Relaxed structures from a DFT study of Al(N(CH3)2)Br2 adsorbed on Al-terminated D023-ZrAl3(110)

They can include metastable forms and reference structures, such as a clean host or a free molecule. Learned potentials proposed many of the starting structures, and made any amorphous part.

A slab (Al67Br2C2H6NZr18), relaxed in rev-vdW-DF2 with the first 48 atoms held:
96
Lattice="12.1265 0 0 -0.2084 12.1247 0 0 0 25" pbc="T T F"
Al 6.063 0 6
Al 0.993 1.01 6
Al 8.05 2.021 6
Al 2.979 3.031 6
Al 10.036 4.042 6
Al 4.966 5.052 6
Al -0.104 6.062 6
Al 6.952 7.073 6
Al 1.882 8.083 6
Al 8.938 9.094 6
Al 3.869 10.104 6
Al 10.925 11.114 6
Al 3.529 0.505 7.417
Zr 10.662 1.439 7.417
Zr 5.437 2.602 7.417
Al 0.444 3.537 7.417
Al 7.502 4.546 7.417
Zr 2.508 5.481 7.417
Zr 9.41 6.644 7.417
Al 4.416 7.579 7.417
Al 11.474 8.588 7.417
Zr 6.481 9.523 7.417
Zr 1.256 10.685 7.417
Al 8.389 11.62 7.417
Al 6.063 0 8.834
Al 0.993 1.01 8.834
Al 8.05 2.021 8.834
Al 2.979 3.031 8.834
Al 10.036 4.042 8.834
Al 4.966 5.052 8.834
Al -0.104 6.062 8.834
Al 6.952 7.073 8.834
Al 1.882 8.083 8.834
Al 8.938 9.094 8.834
Al 3.869 10.104 8.834
Al 10.925 11.114 8.834
Zr 3.451 0.581 10.25
Al 10.584 1.516 10.25
Al 5.515 2.525 10.25
Zr 0.522 3.46 10.25
Zr 7.423 4.623 10.25
Al 2.43 5.558 10.25
Al 9.488 6.567 10.25
Zr 4.495 7.502 10.25
Zr 11.396 8.665 10.25
Al 6.403 9.599 10.25
Al 1.334 10.608 10.25
Zr 8.467 11.543 10.25
Al 8.053 2.021 11.562
Al 10.041 4.044 11.638
Al 12.021 6.056 11.558
Al 1.876 8.088 11.585
Al 3.87 10.107 11.585
Al 5.852 12.12 11.582
Al 1.004 1.032 11.724
Al 2.957 3.014 11.723
Al 4.964 5.051 11.692
Al 6.942 7.055 11.712
Al 8.952 9.104 11.708
Al 10.915 11.108 11.713
Zr 5.438 2.581 13.038
Zr 2.492 5.497 13.048
Zr 1.273 10.691 13.042
Zr 10.645 1.447 13.051
Zr 9.429 6.641 13.073
Zr 6.488 9.515 13.058
Al 3.461 0.572 13.422
Al 0.458 3.513 13.419
Al 7.448 4.596 13.376
Al 4.497 7.5 13.447
Al 11.42 8.683 13.356
Al 8.454 11.552 13.402
Al 8.03 1.97 14.188
Al -0.081 6.136 14.193
Al 1.891 8.105 14.236
Al 3.876 10.101 14.24
Al 5.849 12.105 14.234
Al 9.988 3.978 14.425
Al 0.993 1.042 14.544
Al 2.952 3.026 14.544
Al 4.954 5.016 14.477
Al 8.95 9.117 14.516
Al 10.928 11.114 14.527
Al 6.969 7.102 14.636
Al 9.534 6.344 15.929
N 9.823 4.431 16.382
H 7.766 3.893 16.557
H 11.936 4.65 16.634
H 8.926 2.634 17.086
H 11.281 3.058 17.105
C 8.723 3.721 17.07
C 11.083 4.145 17.113
Br 7.28 6.809 17.128
Br 10.934 7.589 17.36
H 8.623 4.072 18.111
H 11.02 4.496 18.155

A slab (Al67Br2C2H6NZr18), relaxed in rev-vdW-DF2 with the first 48 atoms held:
96
Lattice="12.1265 0 0 -0.2084 12.1247 0 0 0 25" pbc="T T F"
Al 6.063 0 6
Al 0.993 1.01 6
Al 8.05 2.021 6
Al 2.979 3.031 6
Al 10.036 4.042 6
Al 4.966 5.052 6
Al -0.104 6.062 6
Al 6.952 7.073 6
Al 1.882 8.083 6
Al 8.938 9.094 6
Al 3.869 10.104 6
Al 10.925 11.114 6
Al 3.529 0.505 7.417
Zr 10.662 1.439 7.417
Zr 5.437 2.602 7.417
Al 0.444 3.537 7.417
Al 7.502 4.546 7.417
Zr 2.508 5.481 7.417
Zr 9.41 6.644 7.417
Al 4.416 7.579 7.417
Al 11.474 8.588 7.417
Zr 6.481 9.523 7.417
Zr 1.256 10.685 7.417
Al 8.389 11.62 7.417
Al 6.063 0 8.834
Al 0.993 1.01 8.834
Al 8.05 2.021 8.834
Al 2.979 3.031 8.834
Al 10.036 4.042 8.834
Al 4.966 5.052 8.834
Al -0.104 6.062 8.834
Al 6.952 7.073 8.834
Al 1.882 8.083 8.834
Al 8.938 9.094 8.834
Al 3.869 10.104 8.834
Al 10.925 11.114 8.834
Zr 3.451 0.581 10.25
Al 10.584 1.516 10.25
Al 5.515 2.525 10.25
Zr 0.522 3.46 10.25
Zr 7.423 4.623 10.25
Al 2.43 5.558 10.25
Al 9.488 6.567 10.25
Zr 4.495 7.502 10.25
Zr 11.396 8.665 10.25
Al 6.403 9.599 10.25
Al 1.334 10.608 10.25
Zr 8.467 11.543 10.25
Al 6.068 0.002 11.638
Al 8.048 2.015 11.559
Al 10.03 4.046 11.585
Al -0.102 6.065 11.586
Al 1.879 8.078 11.582
Al 3.872 10.105 11.561
Al 0.992 1.01 11.692
Al 2.97 3.013 11.712
Al 4.979 5.062 11.708
Al 6.943 7.067 11.713
Al 8.949 9.115 11.724
Al 10.903 11.097 11.723
Zr 10.646 1.456 13.049
Zr 9.427 6.649 13.043
Zr 1.257 10.665 13.038
Zr 5.457 2.599 13.073
Zr 2.516 5.472 13.059
Zr 6.464 9.531 13.051
Al 3.475 0.554 13.375
Al 0.524 3.458 13.446
Al 7.448 4.641 13.356
Al 4.482 7.511 13.4
Al 11.406 8.654 13.423
Al 8.403 11.596 13.418
Al 8.073 2.094 14.195
Al 10.045 4.063 14.236
Al -0.096 6.059 14.24
Al 1.877 8.063 14.234
Al 3.849 10.053 14.187
Al 5.805 12.062 14.425
Al 0.981 0.975 14.477
Al 4.978 5.075 14.515
Al 6.954 7.072 14.527
Al 8.938 9.125 14.544
Al 10.896 11.108 14.544
Al 2.997 3.06 14.637
Al 5.56 2.302 15.928
N 5.848 0.387 16.382
H 7.96 0.606 16.642
H 3.581 11.98 16.556
C 7.106 0.096 17.113
Br 3.305 2.767 17.13
H 4.735 10.714 17.079
H 7.096 11.135 17.098
C 4.537 11.802 17.067
Br 6.963 3.538 17.363
H 4.649 0.025 18.11
H 7.038 0.44 18.157

A slab (Al67Br2C2H6NZr18), relaxed in rev-vdW-DF2 with the first 48 atoms held:
96
Lattice="12.1265 0 0 -0.2084 12.1247 0 0 0 25" pbc="T T F"
Al 6.063 0 6
Al 0.993 1.01 6
Al 8.05 2.021 6
Al 2.979 3.031 6
Al 10.036 4.042 6
Al 4.966 5.052 6
Al -0.104 6.062 6
Al 6.952 7.073 6
Al 1.882 8.083 6
Al 8.938 9.094 6
Al 3.869 10.104 6
Al 10.925 11.114 6
Al 3.529 0.505 7.417
Zr 10.662 1.439 7.417
Zr 5.437 2.602 7.417
Al 0.444 3.537 7.417
Al 7.502 4.546 7.417
Zr 2.508 5.481 7.417
Zr 9.41 6.644 7.417
Al 4.416 7.579 7.417
Al 11.474 8.588 7.417
Zr 6.481 9.523 7.417
Zr 1.256 10.685 7.417
Al 8.389 11.62 7.417
Al 6.063 0 8.834
Al 0.993 1.01 8.834
Al 8.05 2.021 8.834
Al 2.979 3.031 8.834
Al 10.036 4.042 8.834
Al 4.966 5.052 8.834
Al -0.104 6.062 8.834
Al 6.952 7.073 8.834
Al 1.882 8.083 8.834
Al 8.938 9.094 8.834
Al 3.869 10.104 8.834
Al 10.925 11.114 8.834
Zr 3.451 0.581 10.25
Al 10.584 1.516 10.25
Al 5.515 2.525 10.25
Zr 0.522 3.46 10.25
Zr 7.423 4.623 10.25
Al 2.43 5.558 10.25
Al 9.488 6.567 10.25
Zr 4.495 7.502 10.25
Zr 11.396 8.665 10.25
Al 6.403 9.599 10.25
Al 1.334 10.608 10.25
Zr 8.467 11.543 10.25
Al 6.064 0.004 11.562
Al 8.052 2.026 11.639
Al 10.03 4.04 11.558
Al -0.099 6.057 11.585
Al 1.885 8.085 11.586
Al 3.864 10.101 11.582
Al 1.004 1.024 11.708
Al 2.974 3.022 11.712
Al 4.987 5.063 11.725
Al 6.935 7.05 11.723
Al 8.938 9.092 11.691
Al 10.907 11.104 11.712
Zr 2.514 5.499 13.043
Zr 9.426 6.628 13.048
Zr 6.46 9.523 13.038
Zr 10.659 1.459 13.073
Zr 5.446 2.585 13.051
Zr 1.248 10.693 13.059
Al 3.461 0.568 13.4
Al 0.541 3.485 13.356
Al 7.478 4.559 13.418
Al 4.485 7.512 13.423
Al 11.394 8.667 13.446
Al 8.44 11.567 13.376
Al 10.11 4.067 14.192
Al -0.082 6.072 14.237
Al 1.879 8.091 14.24
Al 3.849 10.099 14.234
Al 5.806 12.105 14.188
Al 7.988 1.971 14.427
Al 1.016 1.023 14.516
Al 2.98 3.033 14.526
Al 4.998 5.052 14.544
Al 6.947 7.044 14.544
Al 8.903 9.081 14.475
Al 10.954 11.133 14.636
Al 10.363 1.555 15.928
N 8.446 1.822 16.384
H 8.645 3.938 16.63
H 7.726 11.884 16.571
C 7.75 0.716 17.079
H 6.66 0.906 17.095
C 8.147 3.08 17.11
H 7.059 3.268 17.103
Br 10.643 11.426 17.126
Br 11.592 2.961 17.366
H 8.103 0.628 18.12
H 8.5 3.022 18.152

A slab (Al67Br2C2H6NZr18), relaxed in rev-vdW-DF2 with the first 48 atoms held:
96
Lattice="12.1265 0 0 -0.2084 12.1247 0 0 0 25" pbc="T T F"
Al 6.063 0 6
Al 0.993 1.01 6
Al 8.05 2.021 6
Al 2.979 3.031 6
Al 10.036 4.042 6
Al 4.966 5.052 6
Al -0.104 6.062 6
Al 6.952 7.073 6
Al 1.882 8.083 6
Al 8.938 9.094 6
Al 3.869 10.104 6
Al 10.925 11.114 6
Al 3.529 0.505 7.417
Zr 10.662 1.439 7.417
Zr 5.437 2.602 7.417
Al 0.444 3.537 7.417
Al 7.502 4.546 7.417
Zr 2.508 5.481 7.417
Zr 9.41 6.644 7.417
Al 4.416 7.579 7.417
Al 11.474 8.588 7.417
Zr 6.481 9.523 7.417
Zr 1.256 10.685 7.417
Al 8.389 11.62 7.417
Al 6.063 0 8.834
Al 0.993 1.01 8.834
Al 8.05 2.021 8.834
Al 2.979 3.031 8.834
Al 10.036 4.042 8.834
Al 4.966 5.052 8.834
Al -0.104 6.062 8.834
Al 6.952 7.073 8.834
Al 1.882 8.083 8.834
Al 8.938 9.094 8.834
Al 3.869 10.104 8.834
Al 10.925 11.114 8.834
Zr 3.451 0.581 10.25
Al 10.584 1.516 10.25
Al 5.515 2.525 10.25
Zr 0.522 3.46 10.25
Zr 7.423 4.623 10.25
Al 2.43 5.558 10.25
Al 9.488 6.567 10.25
Zr 4.495 7.502 10.25
Zr 11.396 8.665 10.25
Al 6.403 9.599 10.25
Al 1.334 10.608 10.25
Zr 8.467 11.543 10.25
Al 8.051 2.027 11.564
Al 10.031 4.039 11.611
Al 12.02 6.065 11.574
Al 1.885 8.089 11.585
Al 3.865 10.102 11.588
Al 5.862 12.121 11.586
Al 1.007 1.031 11.725
Al 2.985 3.034 11.688
Al 4.988 5.07 11.723
Al 6.94 7.051 11.723
Al 8.946 9.097 11.705
Al 10.918 11.108 11.698
Zr 5.46 2.586 13.045
Zr 2.504 5.503 13.038
Zr 9.425 6.629 13.045
Zr 6.46 9.517 13.04
Zr 10.642 1.443 13.075
Zr 1.25 10.693 13.067
Al 8.434 11.531 13.344
Al 0.511 3.473 13.382
Al 7.476 4.577 13.417
Al 4.483 7.512 13.419
Al 11.415 8.638 13.401
Al 3.454 0.581 13.462
Al 8.034 1.963 14.209
Al -0.096 6.077 14.216
Al 1.884 8.097 14.237
Al 3.862 10.103 14.243
Al 5.848 12.104 14.238
Al 10.057 4.067 14.365
Al 3.015 3.07 14.457
Al 4.992 5.061 14.542
Al 6.951 7.042 14.543
Al 8.931 9.088 14.505
Al 10.896 11.078 14.476
Al 1.003 1.009 14.682
Al 10.705 1.512 15.967
N 0.471 1.342 16.593
H 0.872 3.438 16.59
Br 10.018 3.753 16.922
H 0.151 11.383 17.048
C 1.064 2.55 17.208
H 2.158 2.425 17.318
Br 9.443 0.09 17.37
C 0.772 0.184 17.471
H 1.865 0.06 17.567
H 0.635 2.726 18.209
H 0.336 0.332 18.472

A slab (Al67Br2C2H6NZr18), relaxed in rev-vdW-DF2 with the first 48 atoms held:
96
Lattice="12.1265 0 0 -0.2084 12.1247 0 0 0 25" pbc="T T F"
Al 6.063 0 6
Al 0.993 1.01 6
Al 8.05 2.021 6
Al 2.979 3.031 6
Al 10.036 4.042 6
Al 4.966 5.052 6
Al -0.104 6.062 6
Al 6.952 7.073 6
Al 1.882 8.083 6
Al 8.938 9.094 6
Al 3.869 10.104 6
Al 10.925 11.114 6
Al 3.529 0.505 7.417
Zr 10.662 1.439 7.417
Zr 5.437 2.602 7.417
Al 0.444 3.537 7.417
Al 7.502 4.546 7.417
Zr 2.508 5.481 7.417
Zr 9.41 6.644 7.417
Al 4.416 7.579 7.417
Al 11.474 8.588 7.417
Zr 6.481 9.523 7.417
Zr 1.256 10.685 7.417
Al 8.389 11.62 7.417
Al 6.063 0 8.834
Al 0.993 1.01 8.834
Al 8.05 2.021 8.834
Al 2.979 3.031 8.834
Al 10.036 4.042 8.834
Al 4.966 5.052 8.834
Al -0.104 6.062 8.834
Al 6.952 7.073 8.834
Al 1.882 8.083 8.834
Al 8.938 9.094 8.834
Al 3.869 10.104 8.834
Al 10.925 11.114 8.834
Zr 3.451 0.581 10.25
Al 10.584 1.516 10.25
Al 5.515 2.525 10.25
Zr 0.522 3.46 10.25
Zr 7.423 4.623 10.25
Al 2.43 5.558 10.25
Al 9.488 6.567 10.25
Zr 4.495 7.502 10.25
Zr 11.396 8.665 10.25
Al 6.403 9.599 10.25
Al 1.334 10.608 10.25
Zr 8.467 11.543 10.25
Al 8.046 2.028 11.586
Al 10.042 4.043 11.563
Al 12.02 6.056 11.611
Al 1.885 8.081 11.575
Al 3.874 10.107 11.585
Al 5.853 12.121 11.588
Al 1.012 1.033 11.723
Al 2.959 3.019 11.723
Al 4.97 5.059 11.705
Al 6.946 7.066 11.698
Al 8.96 9.108 11.726
Al 10.928 11.12 11.687
Zr 10.646 1.462 13.044
Zr 5.432 2.582 13.04
Zr 2.495 5.496 13.045
Zr 1.279 10.682 13.037
Zr 9.415 6.623 13.075
Zr 6.49 9.518 13.068
Al 7.412 4.591 13.345
Al 3.462 0.571 13.419
Al 0.476 3.512 13.417
Al 4.468 7.52 13.402
Al 11.41 8.654 13.382
Al 8.467 11.547 13.462
Al 8.031 2.015 14.239
Al 9.98 4.025 14.208
Al 1.898 8.093 14.216
Al 3.883 10.107 14.237
Al 5.855 12.119 14.243
Al -0.077 6.084 14.365
Al 1.003 1.038 14.542
Al 2.95 3.031 14.543
Al 4.962 5.045 14.504
Al 6.918 7.046 14.478
Al 10.965 11.152 14.456
Al 8.941 9.104 14.681
Al 9.483 6.689 15.966
N 9.296 8.58 16.591
H 11.389 8.997 16.566
Br 11.728 6.022 16.923
H 7.218 8.455 17.066
C 10.505 9.184 17.192
H 10.373 10.277 17.3
Br 8.064 5.42 17.368
C 8.146 8.873 17.48
H 8.016 9.965 17.578
H 10.696 8.76 18.193
H 8.305 8.438 18.48
